RPBE gives Ag at the Σ13 (31-40)[0001] symmetric tilt grain boundary in hcp Ru (one solute atom per 0.83 nm²) (remark: the same calculation in r2SCAN missed its lab check) a solute binding energy at the most stable site relative to a substitutional site in bulk Ru, negative if bound of -1.17 eV.
DFT-r2SCAN gives interfacial S at coincident Ru(0001)/3C-SiC(111) (Si-terminated) (most compressed Ru site substituted (one solute per 0.76 nm²), 4:3 commensurate cells, misorientation 30°, SiC strains 1.4% and 1.4%) (remark: not checked against measurements; an idealized interface, with no sites tried inside the SiC) an energy change on moving the solute from a substitutional site in bulk Ru to the segregation site of -0.22 eV.